First-principles data

Task: estimate the HSE06 hybrid DFT result for hexagonal Au2 In1 Pd3 (No. 187).
Answer: computed band gap 0.00 eV

Task: estimate the SCAN0 result for tetragonal Cl1 F5 Si2 (No. 107).
Answer: computed band gap 6.36 eV

Q: What does r2SCAN meta-GGA give for orthorhombic O6 Pb1 Sn1 Ti2 (No. 38)?
A: The computed band gap is 1.59 eV.

Task: estimate the MS0 result for rhombohedral Al2 As3 Ga3 P2 (No. 160).
Answer: computed band gap 1.53 eV

Q: What does mBEEF give for orthorhombic Nb1 W3 (No. 71)?
A: The computed band gap is 0.00 eV.

Q: What does DFT (PBEsol) give for monoclinic Ag1 O3 V1 (No. 8)?
A: The computed band gap is 1.92 eV.

Q: What does HSE06 hybrid DFT give for cubic Os1 Sn1 (No. 198)?
A: The computed band gap is 0.63 eV.

Experimentally, unstrained Mg2Si (antifluorite, Fm-3m) has a band gap of 0.77 eV (0 K).
Q: What does r2SCAN meta-GGA give for antifluorite Mg₂Si (under biaxial strain of +1% in the (001) plane)?
A: The computed band gap is 0.38 eV.

Task: estimate the DFT (PBEsol) result for monoclinic Br2 Hf2 Hg1 I2 (No. 12).
Answer: computed band gap 0.66 eV

Task: estimate the HSE06 hybrid DFT result for PbGeCl2I2 (P-1).
Answer: computed band gap 3.15 eV

Task: estimate the r2SCAN meta-GGA result for triclinic Na2 Nb5 O16 Ta1 (No. 1).
Answer: computed band gap 3.41 eV

In experiments on HfTiO4 (orthorhombic, Pbcn), the optical gap is 3.42 eV (film, as deposited, indirect allowed transition, XPS Hf:Ti 0.48:0.52, optical absorption).
Q: What does r2SCAN meta-GGA give for HfTiO4 (C2/m)?
A: The computed band gap is 3.17 eV.